{"formula": "orthorhombic potassium metaaluminate", "case": "-1.6% biaxial strain in the (001) plane", "xc": "GGA-PBEsol", "εs": 8}